Calculated properties

With HSE06 on r2SCAN+rVV10 geometries, we obtain for wurtzite Al₀.₇₅Sc₀.₂₅N doped with 16.7% Ga on the cation sites ((0001) film under +2% biaxial strain, one quasirandom Al₂₈Sc₁₂Ga₈N₄₈ supercell, lowest of the unconstrained polarization-reversal paths found, 48 f.u. reversed) a calculated band gap (at the transition state) of 3.9 eV.

With r2SCAN+rVV10, we obtain for cation-deficient rocksalt GaN with 6.25% Zr and 2.08% compensating vacancies on the cation sublattice (zero stress, one Ga₄₄Zr₃N₄₈ special quasirandom structure (SQS)) a mean Bader charge of Ga of 1.75 e, a mean Bader charge of Zr of 2.40 e and a mean Bader charge of N of -1.75 e.